Within DFT-PBEsol, monoclinic InGaAl4N3P3 [Cm] is found to have an E_f of -0.6 eV atom⁻¹.